| crystal | space group | method | result |
|---|---|---|---|
| Pt2Te | P63/mmc | r2SCAN meta-GGA | one-dimensional r.m.s. amplitude of vibration of platinum atoms at 298 K 0.078 angstrom; one-dimensional r.m.s. amplitude of vibration of tellurium atoms at 298 K 0.084 angstrom |
| Ca₂MgAs₂ | #36 | r2SCAN+rVV10 | one-dimensional r.m.s. amplitude of vibration of calcium atoms at 298 K 0.108 angstrom; one-dimensional r.m.s. amplitude of vibration of magnesium atoms at 298 K 0.100 angstrom; one-dimensional r.m.s. amplitude of vibration of arsenic atoms at 298 K 0.095 angstrom |
| Li3Y(BO3)2 | P21/c | r2SCAN meta-GGA | one-dimensional r.m.s. amplitude of vibration of lithium atoms at 298 K 0.107 angstrom; one-dimensional r.m.s. amplitude of vibration of yttrium atoms at 298 K 0.071 angstrom; one-dimensional r.m.s. amplitude of vibration of boron atoms at 298 K 0.077 angstrom; one-dimensional r.m.s. amplitude of vibration of oxygen atoms at 298 K 0.089 angstrom |
| OsO₃F₂ | #14 | r2SCAN+rVV10 | one-dimensional r.m.s. amplitude of vibration of osmium atoms at 298 K 0.105 angstrom; one-dimensional r.m.s. amplitude of vibration of oxygen atoms at 298 K 0.136 angstrom; one-dimensional r.m.s. amplitude of vibration of fluorine atoms at 298 K 0.131 angstrom |
| Cs2WS4 | Pnma | r2SCAN+rVV10 | one-dimensional r.m.s. amplitude of vibration of cesium atoms at 298 K 0.161 angstrom; one-dimensional r.m.s. amplitude of vibration of tungsten atoms at 298 K 0.126 angstrom; one-dimensional r.m.s. amplitude of vibration of sulfur atoms at 298 K 0.167 angstrom |
| CaO | #194 | r2SCAN meta-GGA | one-dimensional r.m.s. amplitude of vibration of calcium atoms at 298 K 0.080 angstrom; one-dimensional r.m.s. amplitude of vibration of oxygen atoms at 298 K 0.087 angstrom |
| CsCl-type PrCd | - | r2SCAN meta-GGA | one-dimensional r.m.s. amplitude of vibration of praseodymium atoms at 298 K 0.120 angstrom; one-dimensional r.m.s. amplitude of vibration of cadmium atoms at 298 K 0.143 angstrom |
| Sr₄BiO₆ | #167 | r2SCAN meta-GGA | one-dimensional r.m.s. amplitude of vibration of strontium atoms at 298 K 0.093 angstrom; one-dimensional r.m.s. amplitude of vibration of bismuth atoms at 298 K 0.071 angstrom; one-dimensional r.m.s. amplitude of vibration of oxygen atoms at 298 K 0.115 angstrom |
| foordite SnNb₂O₆ | - | r2SCAN meta-GGA | one-dimensional r.m.s. amplitude of vibration of tin atoms at 298 K 0.099 angstrom; one-dimensional r.m.s. amplitude of vibration of niobium atoms at 298 K 0.063 angstrom; one-dimensional r.m.s. amplitude of vibration of oxygen atoms at 298 K 0.085 angstrom |
| B2 LaMg | Pm-3m | r2SCAN meta-GGA | one-dimensional r.m.s. amplitude of vibration of lanthanum atoms at 298 K 0.124 angstrom; one-dimensional r.m.s. amplitude of vibration of magnesium atoms at 298 K 0.140 angstrom |
| Zr₈C₅N₃ | #166 | r2SCAN meta-GGA | one-dimensional r.m.s. amplitude of vibration of zirconium atoms at 298 K 0.052 angstrom; one-dimensional r.m.s. amplitude of vibration of carbon atoms at 298 K 0.060 angstrom; one-dimensional r.m.s. amplitude of vibration of nitrogen atoms at 298 K 0.063 angstrom |
| Bi7O5F11 | C2 | r2SCAN meta-GGA | one-dimensional r.m.s. amplitude of vibration of bismuth atoms at 298 K 0.090 angstrom; one-dimensional r.m.s. amplitude of vibration of oxygen atoms at 298 K 0.098 angstrom; one-dimensional r.m.s. amplitude of vibration of fluorine atoms at 298 K 0.134 angstrom |